Computed values

With DFT-r2SCAN, we obtain for monoclinic Mn<sub>2</sub>FePd<sub>8</sub> (space group C2/m, No. 12) a bulk modulus of 165 GPa.